Calculated properties

According to LAK on r2SCAN geometries, a Zn atom (neighbours O at 1.96, 2.05, 2.06 and 2.07 Å; nearest metal In at 3.10 Å; 2.22 Å from the defect) at an O vacancy with one H 2.5 Å away (charge 0; as H on metal; the missing O was bonded to 1 In, 1 Ga and 1 Zn; the metals nearest to the vacant site are In at 2.0 Å, Zn at 2.2 Å, In at 2.6 Å, Ga at 3.1 Å and Zn at 3.1 Å) in reduced-density amorphous InGaZnO₄ (ρ = 5.24 g cm⁻³) (remark: a learned potential made the glass; this form is never the stable one in HSE06) has a s-channel spin population in the atom's projector augmented-wave sphere of 0.004 electrons, a p-orbital spin population in the atom's PAW sphere of 0.015 electrons and a d-projected spin population within the atomic PAW sphere of 0.017 electrons.
At the DFT-r2SCAN level, an O atom (neighbours Ga at 1.83 Å (which has 3 O), Zn at 1.95 Å (4 O), Zn at 2.09 Å (4 O), In at 2.39 Å (5 O); 2.63 Å from the defect) at an O vacancy with one H 4.0 Å away (charge 0; as H on metal; the missing O was bonded to 2 In and 2 Zn; the metals nearest to the vacant site are Ga at 1.8 Å, In at 2.0 Å, Zn at 2.1 Å, Zn at 2.8 Å and Zn at 3.3 Å) in In-Ga-Zn oxide (amorphous, 1:1:2 metal atomic ratio) (remark: a learned potential made the glass; this form is never the stable one in HSE06) shows a s-channel spin population in the atom's projector augmented-wave sphere of 0.008 electrons and a p-orbital spin population in the atom's PAW sphere of 0.098 electrons.
At the HSE06 on r2SCAN geometries level, an H atom (neighbours Zn at 1.56 Å (which has 3 O), Zn at 1.75 Å (2 O); nearest O at 2.81 and 2.85 Å) at an O vacancy holding one H (charge 0; as H on metal; the missing O was bonded to 1 Ga and 3 Zn; nearest metals Zn at 1.5 Å, Zn at 1.9 Å, Zn at 2.3 Å, Ga at 2.5 Å and In at 3.6 Å) in In-Ga-Zn oxide (amorphous, 1:3:6 metal atomic ratio) (remark: a learned potential made the glass; it may ionize in a larger cell; this form is never the stable one in HSE06) shows a s-channel spin population in the atom's projector augmented-wave sphere of 0.014 electrons.